Rb2CuTaTe4 [Fddd] by r2SCAN+rVV10 → 5s orbital population per Te atom (occupied states) 1.8, VBM-referenced center of mass of the occupied Te 5s partial DOS -10.92 eV, 5p orbital population per Te atom (occupied states) 4.6, VBM-referenced center of mass of the occupied Te 5p partial DOS -2.43 eV
strontium lanthanum tungsten oxide Sr<sub>2</sub>LaWO<sub>6</sub> [C2/m, no. 12] by r2SCAN+U shifted to the HSE06 gap → calculated onset energy in excess of the band gap E<sub>g</sub> 1.33 eV, photon energy at which the direct absorption coefficient reaches 10 μm⁻¹ 2.76 eV, direct absorption coefficient at 589 nm 0.36 per μm, theoretical maximum power conversion efficiency of a 0.5 μm thick solar cell from direct absorption 9.0 %